DFT results

compound; case; functional; remark; result
the reaction Rh(C2H4)2(Cp)* + O* → Rh(cyclo[CCHCHCHCH])(C2H4)2* + OH* on Rh(211) precovered with 7.9 O per nm²; 1.78 nm² cell; harmonic transition-state theory on optB88-vdW//rev-vdW-DF2; "the same calculation in rev-vdW-DF2 missed its lab check on clean surfaces' barriers; the layer rearranges into a higher form than its reference, and a lower one may exist; an adsorbate's ring lies on the surface, and has nearly left its metal; an adsorbed state may be short-lived; may be too fast, as any rise to the separated fragments isn't counted"; "log10(kf/s⁻¹) at 200 °C, per site at unit coverages -0.8; log10(kf/s⁻¹) at 300 °C, per site at unit coverages 1.6; log10(kf/s⁻¹) at 400 °C, per site at unit coverages 3.3"
elementary step cyclo[CH(O)CH2CH2CHCHCH2CH2CH]* → cyclo[CCH(O)CH2CH2CHCHCH2CH2]* + H* on the Ir(100) surface; -; harmonic transition-state theory on r2SCAN+rVV10//rev-vdW-DF2; "the same calculation in rev-vdW-DF2 missed its lab check on barriers; no saddle was found on the path"; "log₁₀ of the forward rate constant kf (s⁻¹) at 200 °C 13.0; log₁₀ of the forward rate constant kf (s⁻¹) at 300 °C 13.1; log₁₀ of the forward rate constant kf (s⁻¹) at 400 °C 13.1; common logarithm of the rate constant of the back reaction in s⁻¹ per site, at 300 °C and unit coverages 3.0"